Simulation summary

| formula | symmetry | theory | result |
|---|---|---|---|
| AlBaBeI7 | P2_1, no. 4 | DFT-HSE06 | theoretical minimum direct energy gap 3.71 eV; theoretical E_gap with SO coupling 3.59 eV |
| MgBeBr4 | C2/m | rev-vdW-DF2 | ρ_calc 3.74 g/cc; decomposition energy (negative if stable) 22 meV/atom |